bare TiN(100) slab, reaction [C6H5O3P]H* + Ru(EtCp)2 → [C6H5O3P]Ru(EtCp)* + EtCpH (Ru(EtCp)2 = bis(ethylcyclopentadienyl)ruthenium) at a full inhibitor layer of phenylphosphonic acid (bound by PhPO3H2 → PC6H6O3* + ½ H2; 4.5 per nm²), 1.78 nm² cell, gas at 10 Pa
functional: transition-state theory on rev-vdW-DF2//r2SCAN+rVV10
remark: not checked against measurements; from a constrained structure, not a true saddle; its electronic state is in doubt; with estimated vibrations
log10 of the rate constant from the adsorbed state in s⁻¹ at 250 °C: -55.2